DFT results

Calculations on trigonal AlBaSiH [P3m1] ((0001)-plane biaxial strain: -2.4%) with DFT (LDA) yield a lowest optical phonon frequency at Γ (imaginary shown as negative) of 148.1 cm⁻¹.

Calculations on trigonal ReMo2TiS8 [P3m1] ((0001)-plane biaxial strain: +3%) with DFT (LDA) yield a largest local spin magnetic moment μ_spin of 0.000 μ_B.

Calculations on trigonal GaInNAs [P3m1] with DFT-PBEsol yield a density of states within about 0.2 eV of the Fermi energy of 0.106 states/eV per atom.

With PBE+U, we obtain for monoclinic VCsAs2O8 [C2/m] a lattice parameter along the a axis of 8.573 Å, a lattice parameter b of 5.409 Å, a cell length c of 9.100 Å and a β (conventional cell) of 94.70 degrees.